Formula & Space group & Case & Functional & Remark & Result \\
\hline
Sc3IrGa5 & P-62m & - & HISS & doubtful & average DOS within approximately ±0.2 eV of the Fermi level 0.246 states/eV per atom \\
TaAlSi & - & (0001)-oriented film, around 11 angstroms thick, outermost aluminum swapped out for indium & r²SCAN & - & average DOS within approximately ±0.2 eV of the Fermi level 0.430 states/eV per atom \\
tetragonal Ta$_4$Rh$_5$ (100) surface & I4/mmm, no. 139 & 16.8 Å thick & BEEF-vdW & - & average DOS within approximately ±0.2 eV of the Fermi level 0.844 states/eV per atom \\
Ba6Mg2In & Fmmm & (100) surface, 6.1 Å film & HSE & - & average DOS within approximately ±0.2 eV of the Fermi level 0.830 states/eV per atom \\
hexagonal Li$_2$IrSi$_3$ (10$\bar{1}$0) surface & P6$_3$/mmc, no. 194 & 8.6 Å thick & HSE & - & average DOS within approximately ±0.2 eV of the Fermi level 0.177 states/eV per atom \\
Mn3Ge & P63/mmc & (0001) surface, 4.1 Å film & r²SCAN & - & average DOS within approximately ±0.2 eV of the Fermi level 0.951 states/eV per atom; degree of spin polarisation around E$_F$ 36.46 %; largest on-site spin moment 2.805 μB \\
rhombohedral ZrTi$_2$Ni$_9$ (0001) surface & R$\bar{3}$m, no. 166 & 18.7 Å thick & r2SCAN+SOC & - & average DOS within approximately ±0.2 eV of the Fermi level 0.361 states/eV per atom \\
hexagonal Ti$_4$AuC$_2$As (11$\bar{2}$0) surface & P$\bar{6}$m2, no. 187 & 7.7 Å thick & rMS-RPBEl & - & average DOS within approximately ±0.2 eV of the Fermi level 0.580 states/eV per atom \\
tetragonal Nb$_5$Ru (110) surface & P4/mmm, no. 123 & 4.5 Å thick & GGA-PBEsol & - & average DOS within approximately ±0.2 eV of the Fermi level 1.267 states/eV per atom \\
orthorhombic Ni$_4$Al (001) surface & Imma, no. 74 & 11.9 Å thick & HSE & doubtful: the cells may be in different spin or electronic states, so their differences needn't come from the stated change & average DOS within approximately ±0.2 eV of the Fermi level 0.282 states/eV per atom; degree of spin polarisation around E$_F$ 20.98 %; largest on-site spin moment 0.802 μB \\
orthorhombic Cu$_2$AlTeSe$_2$ (100) surface & Cmc2$_1$, no. 36 & 11.8 Å thick & WC & - & average DOS within approximately ±0.2 eV of the Fermi level 0.654 states/eV per atom \\
TiTa2Ge6 & C222 & (001) surface, 20.2 Å film & SOGGA & - & average DOS within approximately ±0.2 eV of the Fermi level 0.567 states/eV per atom \\
hexagonal Ti$_4$InSnC$_2$ (11$\bar{2}$0) surface & P$\bar{6}$m2, no. 187 & 7.8 Å thick & SG4 & - & average DOS within approximately ±0.2 eV of the Fermi level 0.669 states/eV per atom \\
tetragonal BaIrNiAs$_2$ & I$\bar{4}$m2, no. 119 & - & r²SCAN & - & average DOS within approximately ±0.2 eV of the Fermi level 0.864 states/eV per atom \\
tetragonal Sc$_4$AsSe$_4$ (110) surface & I4/m, no. 87 & 18.0 Å thick & r²SCAN & - & average DOS within approximately ±0.2 eV of the Fermi level 0.355 states/eV per atom \\
orthorhombic Pt$_3$In$_2$Sb (010) surface & Cmcm, no. 63 & 7.1 Å thick & r²SCAN & - & average DOS within approximately ±0.2 eV of the Fermi level 0.311 states/eV per atom \\
monoclinic Sc$_3$Ir$_2$Ga$_4$ (110) surface & C2/m, no. 12 & 7.8 Å thick & HSE & - & average DOS within approximately ±0.2 eV of the Fermi level 0.472 states/eV per atom \\
orthorhombic YB$_2$C (010) surface & Pbam, no. 55 & 3.4 Å thick & GGA-PBEsol & - & average DOS within approximately ±0.2 eV of the Fermi level 0.448 states/eV per atom \\
tetragonal LaIr$_2$B$_2$C (100) surface & I4/mmm, no. 139 & 5.8 Å thick & vdW-DF-cx & - & average DOS within approximately ±0.2 eV of the Fermi level 0.414 states/eV per atom \\
hexagonal Y$_3$IrPd$_2$Al$_3$ (10$\bar{1}$0) surface & P$\bar{6}$2m, no. 189 & 18.1 Å thick & HSE & - & average DOS within approximately ±0.2 eV of the Fermi level 0.487 states/eV per atom \\
Ta3Mo & Pmma & (100) surface, 9.2 Å film & GGA-PBEsol & - & average DOS within approximately ±0.2 eV of the Fermi level 1.053 states/eV per atom \\
monoclinic AgIn & P2$_1$/m, no. 11 & - & MS-PBEl & - & average DOS within approximately ±0.2 eV of the Fermi level 0.286 states/eV per atom; average Fermi velocity 11.29 10⁵ m/s \\
GdPtP & - & (11-20) film, about 10 Å thick, with La for the outermost Gd & GGA-PBEsol & - & average DOS within approximately ±0.2 eV of the Fermi level 0.380 states/eV per atom; degree of spin polarisation around E$_F$ -3.42 %; largest on-site spin moment 6.782 μB \\
BaSrPt & P3m1 & (11-20) surface, 11.0 Å film & HSE03 & - & average DOS within approximately ±0.2 eV of the Fermi level 0.393 states/eV per atom \\
MgZrZn$_2$ & - & (110)-oriented film, thickness ≈ 12 Å & HSE & - & average DOS within approximately ±0.2 eV of the Fermi level 0.392 states/eV per atom \\
orthorhombic ScMo$_5$ (100) surface & Cmmm, no. 65 & 11.1 Å thick & HSE & - & average DOS within approximately ±0.2 eV of the Fermi level 0.585 states/eV per atom \\
tetragonal CrPd$_4$Au$_4$ & I4/mmm, no. 139 & - & r²SCAN & not the ground state & average DOS within approximately ±0.2 eV of the Fermi level 0.550 states/eV per atom; degree of spin polarisation around E$_F$ 41.26 %; largest on-site spin moment 3.665 μB \\
trigonal Mg$_2$Pd$_3$Sb (11$\bar{2}$0) surface & P$\bar{3}$m1, no. 164 & 4.5 Å thick & r2SCAN+D3(BJ) & doubtful & average DOS within approximately ±0.2 eV of the Fermi level 0.307 states/eV per atom \\
trigonal BaZn$_2$Bi$_2$ (10$\bar{1}$1) surface & P$\bar{3}$m1, no. 164 & 10.8 Å thick & GGA-PBEsol & - & average DOS within approximately ±0.2 eV of the Fermi level 0.043 states/eV per atom \\
monoclinic NiTi (001) surface & P2$_1$/m, no. 11 & 4.6 Å thick & r2SCAN+rVV10 & - & average DOS within approximately ±0.2 eV of the Fermi level 0.726 states/eV per atom \\
orthorhombic Sb$_4$Se$_3$Te$_3$ (010) surface & Immm, no. 71 & 6.0 Å thick & r²SCAN & doubtful & average DOS within approximately ±0.2 eV of the Fermi level 0.413 states/eV per atom \\
hexagonal Co$_3$PtNi$_3$ (10$\bar{1}$0) surface & P6$_3$/m, no. 176 & 11.5 Å thick & r²SCAN & - & average DOS within approximately ±0.2 eV of the Fermi level 0.868 states/eV per atom; degree of spin polarisation around E$_F$ -71.98 %; largest on-site spin moment 2.214 μB \\